Computed values

optB88-vdW//rev-vdW-DF2 predicts that the reaction SiBr3CH3* → SiBr3* + CH3* on W(110) (remark: the same calculation in rev-vdW-DF2 missed its lab check; the path may rise further; only an estimate, as no saddle converged; further bonds break past the saddle) has a reaction barrier measured from the adsorbed reactant of 0.11 eV and an energy of the activated complex relative to the reactant in the gas phase of -0.84 eV.
RPBE//rev-vdW-DF2 predicts that the reaction Ru(C2H5)Cp(CO)2* → Ru(C2H4)Cp(CO)2* + H* on Ru(0001) precovered with 5.0 C2H5 per nm² (periodic surface cell of 1.59 square nanometres) (remark: the layer rearranges into a higher form than its reference, and a lower one may exist; the search may have missed a lower arrangement of the layer; the reactant is unbound in this method, so this means little) has a reaction barrier measured from the adsorbed reactant of 1.37 eV.
rev-vdW-DF2 gives the elementary step CH2CCHCCH2* → CH2CCHCCH* + H* on the Si-terminated (011) surface of PtSi (axes b < a < c) (remark: this method missed its lab check) a reaction barrier measured from the adsorbed reactant of 1.31 eV.
r2SCAN+rVV10//rev-vdW-DF2 predicts that the reaction Al(CH3)2(Cp)* → Al(CH3)2* + (Cp)* on Al/Rh-terminated RhAl(110) (remark: the same calculation in rev-vdW-DF2 missed its lab check; only an estimate, as no saddle converged) has a reaction barrier measured from the adsorbed reactant of 0.44 eV and an energy of the activated complex relative to the reactant in the gas phase of -2.39 eV.
optB88-vdW//rev-vdW-DF2 gives dissociation of adsorbed AlH(CH3)Cl into AlH(CH3)* and Cl* on Al-terminated θ-CuAl2(001) (remark: the same calculation in rev-vdW-DF2 missed its lab check) a reaction barrier measured from the adsorbed reactant of 0.22 eV and an energy of the activated complex relative to the reactant in the gas phase of -1.56 eV.
rev-vdW-DF2 gives the reaction MoF* → Mo* + F* on Mo(110) precovered with 8.9 C per nm² (1.12 nm² cell) (remark: this method missed its lab check on clean surfaces' barriers; the surface itself rearranges; the layer rearranges into a higher form than its reference, and a lower one may exist; the layer has a lower arrangement that the search missed; the barrier may be too high, as the path starts above the reactants' lowest state; may include a further rebuilding of the surface; the barrier may be too low, as DFT didn't follow the whole path) a reaction barrier measured from the adsorbed reactant of 0.92 eV.
r2SCAN+rVV10//rev-vdW-DF2 gives the O-transfer step from adsorbed CH3N(CH3)CH2C(CH3)(O)O to the Cu(111) surface, CH3N(CH3)CH2C(CH3)(O)O* → CH3N(CH3)CH2C(CH3)O* + O* (remark: the same calculation in rev-vdW-DF2 missed its lab check; the top lies below the separated reactants or products) a reaction barrier measured from the adsorbed reactant of 0.35 eV.
RPBE//rev-vdW-DF2 gives CH3C(CH)N_ads → CH2C(CH)N_ads + H_ads on silicon-terminated CoSi2(111) a reaction barrier measured from the adsorbed reactant of 1.32 eV.
r2SCAN+rVV10//rev-vdW-DF2 predicts that the reaction Al(Me-amd)(CH3)2* → Al(CH3)2* + Me-amd* on Rh(111) (Me-amd: N,N'-dimethylacetamidinate) (remark: the same calculation in rev-vdW-DF2 missed its lab check; the slab's lower magnetic state isn't used) has a reaction barrier measured from the adsorbed reactant of 0.38 eV and an energy of the activated complex relative to the reactant in the gas phase of -2.64 eV.
r2SCAN+rVV10//rev-vdW-DF2 gives the reaction CH3CNCH3* → CH3CNCH2* + H* on Al/Ir-terminated IrAl(110) (remark: the same calculation in rev-vdW-DF2 missed its lab check; a stray imaginary mode, so a lower structure may lie near) a reaction barrier measured from the adsorbed reactant of 1.25 eV.
r2SCAN+rVV10//rev-vdW-DF2 gives dissociation of adsorbed SiH4 into SiH3* and H* on Si-terminated t-WSi2(112) (tetragonal) (remark: the same calculation in rev-vdW-DF2 missed its lab check) a reaction barrier measured from the adsorbed reactant of 0.38 eV and an energy of the activated complex relative to the reactant in the gas phase of 0.15 eV.
RPBE//rev-vdW-DF2 gives the reaction cyclo[C(CHC)CHCHCHCH]* → cyclo[C(CHC)CCHCHCH]* + H* on Al-terminated RuAl(100) (remark: the program warned about an electronic state) a reaction barrier measured from the adsorbed reactant of 1.41 eV.
rev-vdW-DF2 predicts that SiCl2N(CH3)2* dissociation to N(CH3)2* + SiCl2* on NbSi2(10-12)-Si (remark: this method missed its lab check) has a reaction barrier measured from the adsorbed reactant of 0.60 eV.
r2SCAN+rVV10//rev-vdW-DF2 gives the surface reaction [Al(CH3CH(CH3)O)Cl]_ad → [Al(CH3CH(CH3)O)]_ad + Cl_ad on γ-TiAl(110) terminated by Al (remark: the same calculation in rev-vdW-DF2 missed its lab check; the slab's lower magnetic state isn't used) a reaction barrier measured from the adsorbed reactant of 0.94 eV.
r2SCAN+rVV10//rev-vdW-DF2 predicts that the reaction Al(CH3CH(CH2)CH3)(CH3O)* → Al(CH3CH(CH2)CH3)* + CH3O* on Al-terminated Al3Ta(110) (remark: the same calculation in rev-vdW-DF2 missed its lab check) has a reaction barrier measured from the adsorbed reactant of 0.89 eV.
optB88-vdW//rev-vdW-DF2 predicts that Ta(HCl)(NH2)Cl* decomposition to Ta(NH2)Cl* and HCl* over the N-terminated (10-11) facet of epsilon-TaN (remark: the same calculation in rev-vdW-DF2 missed its lab check; a reactant or product has no intact minimum; further bonds break past the saddle) has a reaction barrier measured from the adsorbed reactant of 0.51 eV.
r2SCAN+rVV10//rev-vdW-DF2 predicts that the reaction N2H4* → NH2NH* + H* on Ir(211) (remark: the same calculation in rev-vdW-DF2 missed its lab check) has a reaction barrier measured from the adsorbed reactant of 0.70 eV and an energy of the activated complex relative to the reactant in the gas phase of -1.64 eV.
RPBE//rev-vdW-DF2 predicts that the reaction SiCl3F* → SiCl2F* + Cl* on Si-terminated C49-TiSi2(021) (axes a < c < b) (remark: the saddle is mainly another motion than the bond's breaking; the reactant is unbound in this method, so this means little) has a reaction barrier measured from the adsorbed reactant of 0.87 eV.
RPBE//rev-vdW-DF2 predicts that the surface reaction Ti(NH3)Cl3_ads → Ti(NH3)Cl2_ads + Cl_ads on TiN(100), N/Ti termination has a reaction barrier measured from the adsorbed reactant of 0.71 eV.
r2SCAN+rVV10//rev-vdW-DF2 gives the reaction Co(acac)2* → Co(CH3C(O)CHC(CH2)O)(acac)* + H* on Al/Co-terminated CoAl(110) (acac: acetylacetonate) (remark: the same calculation in rev-vdW-DF2 missed its lab check; may be bound too weakly, as this method favours another spin; the slab's lower magnetic state isn't used) a reaction barrier measured from the adsorbed reactant of 0.16 eV and an energy of the activated complex relative to the reactant in the gas phase of -2.70 eV.
optB88-vdW//rev-vdW-DF2 predicts that the reaction Mo(N(CH3)2)4(NH)* → Mo(N(CH3)2)4* + NH* on Mo/N-terminated β-Mo2N(001) (remark: the same calculation in rev-vdW-DF2 missed its lab check) has a reaction barrier measured from the adsorbed reactant of 1.16 eV.
optB88-vdW//rev-vdW-DF2 gives the reaction NO* → N* + O* on Mo/Si-terminated tetragonal MoSi2(110) (remark: the same calculation in rev-vdW-DF2 missed its lab check) a reaction barrier measured from the adsorbed reactant of 0.00 eV.
rev-vdW-DF2 predicts that the formation of adsorbed EtCp and SiH3 from adsorbed cyclo[C(CH2CH3)(SiH3)CHCHCHCH] on nickel-terminated delta-Ni2Si(100) (axis convention b < a < c) (remark: this method missed its lab check; it probably has a faster way to split) has a reaction barrier measured from the adsorbed reactant of 1.23 eV and an energy of the activated complex relative to the reactant in the gas phase of -1.85 eV.
rev-vdW-DF2 predicts that dissociation of cyclo[C(CHCH2)CHCHCHCH]* into cyclo[C(CCH2)CHCHCHCH]* and H* on the Ru/Si-terminated (110) slab of CsCl-type RuSi (remark: this method missed its lab check; the barrier may be too low, as DFT didn't follow the whole path) has a reaction barrier measured from the adsorbed reactant of 1.26 eV.
RPBE//rev-vdW-DF2 gives the reaction SiH3OCH(CH2N(CH3)2)(CH3)* → dmap* + SiH3* on Ni/Si-terminated NiSi(010) (axes b < a < c) (dmap: 1-dimethylamino-2-propoxide) (remark: the saddle has no imaginary mode on a rigid slab; the barrier may be too low, as DFT didn't follow the whole path; it probably has a faster way to split; the reactant is unbound in this method, so this means little) a reaction barrier measured from the adsorbed reactant of 0.01 eV.
rev-vdW-DF2 gives the surface reaction SiF3N(CH3)2_ads → SiF2N(CH3)2_ads + F_ads on CoSi(100), Co/Si termination (remark: this method missed its lab check) a reaction barrier measured from the adsorbed reactant of 0.71 eV and an energy of the activated complex relative to the reactant in the gas phase of -0.20 eV.
RPBE//rev-vdW-DF2 gives CH2NH2_ads → CHNH2_ads + H_ads on silicon-terminated NiSi2(111) a reaction barrier measured from the adsorbed reactant of 1.36 eV.